First-principles data

At the r2SCAN level, a Rh_Zr center in monoclinic ZrO2 (P2_1/c) (net spin 0 μB at charge -1 and 1 μB at charge -2) (remark: one charge is never the lowest (negative U); the carrier changes its orbital on the way; such barriers missed their lab check, and real ones can be far lower) shows a Marcus capture barrier (electron capture at charge -1) of 0.03 eV. At the DD-r2SCAN level, a Rh_i center in 4H-SiC (P6_3mc) (net spin 2 μB at charge +1 and 1 μB at charge 0, in a metastable form at charge +1) (remark: other motions may carry the capture; the carrier changes its orbital on the way; such barriers missed their lab check, and real ones can be far lower) shows a Marcus capture barrier (electron capture at charge +1) of 1.48 eV. At the HSE06 level, V_Si–N_Si in diamond cubic Si (net spin 0 μB at charge +1 and 1 μB at charge 0) (remark: other motions may carry the capture; such barriers missed their lab check, and real ones can be far lower) shows a Marcus capture barrier (electron capture at charge +1) of 0.99 eV. At the r2SCAN level, Mg on Si's site next to Sn on Si's site in α-quartz SiO2 (P3221) (net spin 2 μB at charge +2 and 1 μB at charge +1, in a metastable form at charge +1) (remark: it has rearranged away from the named sites; the same atoms are lower as another defect; one charge would lose its carrier to a band; from an extrapolated curve; such barriers missed their lab check, and real ones can be far lower) shows a Marcus capture barrier (hole capture at charge +1) of 0.48 eV. At the DD-r2SCAN level, Bi on In's site in bixbyite In2O3 (Ia-3) (on the In site with 6 O neighbours at a mean 2.19 Å, net spin 1 μB at charge +1 and 0 μB at charge 0) (remark: such barriers missed their lab check, and real ones can be far lower) shows a Marcus capture barrier (electron capture at charge +1) of 0.08 eV. At the r2SCAN level, a Hg_Hf center in baddeleyite-type HfO2 (net spin 1 μB at charge -3 and 0 μB at charge -4, in a metastable form at charge -4) (remark: one charge is never the lowest (negative U); one vibration describes it poorly; from an extrapolated curve; such barriers missed their lab check, and real ones can be far lower) shows a Marcus capture barrier (electron capture at charge -3) of 0.22 eV. According to DD-r2SCAN, V_N–Sc_Ga in alpha-GaN (net spin 0 μB at charge +1 and 1 μB at charge 0) (remark: such barriers missed their lab check, and real ones can be far lower) has a Marcus capture barrier (electron capture at charge +1) of 0.01 eV, a classical capture barrier from the configuration-coordinate curves (hole capture at charge 0) of 2.09 eV and a Marcus capture barrier (hole capture at charge 0) of 1.81 eV. At the HISS level, a N_Si center in β-Si3N4 (net spin 1 μB at charge 0 and 0 μB at charge -1, in a metastable form at charge -1) (remark: such barriers missed their lab check, and real ones can be far lower) shows a Marcus capture barrier (hole capture at charge -1) of 1.34 eV. At the r2SCAN level, a Mn_La center in hexagonal La2O3 (net spin 3 μB at charge +1 and 4 μB at charge 0, in a metastable form at charge 0) (remark: one charge is never the lowest (negative U); such barriers missed their lab check, and real ones can be far lower) shows a Marcus capture barrier (electron capture at charge +1) of 0.35 eV. According to r2SCAN, an Au_Ge center in diamond-cubic Ge (net spin 1 μB at charge 0 and 0 μB at charge -1) (remark: the spin is unsure; depends on the cell's size; such barriers missed their lab check, and real ones can be far lower) has a Marcus capture barrier (electron capture at charge 0) of 0.30 eV and a Marcus capture barrier (hole capture at charge -1) of 0.16 eV. At the HSE06 level, Co on Hf's site in HfZrO4 (Pc) (net spin 2 μB at charge +1 and 3 μB at charge 0, in a metastable form at charge 0) (remark: the same atoms are lower as another defect; the carrier changes its orbital on the way; a real capture probably passes through an excited state; such barriers missed their lab check, and real ones can be far lower) shows a Marcus capture barrier (electron capture at charge +1) of 2.37 eV. According to HSE06, a C_O center in β-Ga2O3 (C2/m) (on the O site with 3 Ga neighbours at a mean 1.91 Å, net spin 1 μB at charge +3 and 0 μB at charge +2, in a metastable form at charge +2) (remark: it has rearranged away from the named sites; one charge is never the lowest (negative U); such barriers missed their lab check, and real ones can be far lower) has a Marcus capture barrier (electron capture at charge +3) of 0.00 eV.